{"compound": "NiSi (nickel monosilicide)", "space_group": "Pnma", "system": "randomly distributed C interstitials, c = 6.2/100 per lattice site, initialized at the position found in a DFT site search", "method": "DFT-PBEsol", "remark": "the interstitials may not be on their most stable site; a cell changed shape, which a film might not allow; not fully relaxed", "r.m.s. atomic displacement √⟨u²⟩ relative to the lattice sites [angstrom]": 0.20, "largest principal strain against the perfect crystal at equal volume (in any cell, uncertain by up to 2 points) [%]": 4.1, "average number of silicon atoms coordinating an interstitial": 2.8, "average number of nickel atoms coordinating an interstitial": 3}